First-principles data

- bare Cu(111) surface, ordered monolayer of the alcohol C12H26O (R-OH → RO* + ½ H2, R = dodecyl): BEEF-vdW on rev-vdW-DF2 geometries (remark: this kind of calculation missed its lab check) grafting density σ with minimum energy per molecule (σ = 3.64, 4.55 or 5.21) 3.64 molecules/nm²
- bare m-HfO2(-111) surface, ordered monolayer of the amine C10H6F17N (R-NH2 → RNH2*, R = 1H,1H,2H,2H-perfluorodecyl): BEEF-vdW on rev-vdW-DF2 geometries (remark: this kind of calculation missed its lab check) most favorable packing density by energy per molecule (2.29 or 3.44) 2.29 molecules/nm²
- bare Cu2O(111) surface, ordered monolayer of the phosphonic acid C11H26NO3P (R-PO(OH)2 → RPO3H* + H*, R = 11-aminoundecyl, H* on a surface anion): rev-vdW-DF2 (remark: this kind of calculation missed its lab check; a non-stoichiometric surface may be more stable; at one density or more, not every molecule is bonded to the surface; at one density or more, protons moved, so the layer isn't quite the equation's product; at one density or more, includes a rearrangement of the surface) most favorable packing density by energy per molecule (3.23 or 4.84) 3.23 molecules/nm²
- clean alpha-Al2O3 (0001), ordered monolayer of the thiol C2H6S (R-SH → RS* + H*, R = ethyl, H* on a surface anion): r2SCAN+rVV10 on rev-vdW-DF2 geometries (remark: this kind of calculation missed its lab check) grafting density σ with minimum energy per molecule (σ = 2.56, 3.41 or 5.11) 2.56 molecules/nm²